According to r²SCAN+rVV10, HfSnS3 [Pnma] has a bulk modulus of 33 GPa.
At the r2SCAN level, Ce5YN6 [C2/m] shows a mean Bader basin volume (Ce) of 18.0 Å³, a mean Bader basin volume (Y) of 13.7 Å³ and a mean Bader basin volume (N) of 14.9 Å³.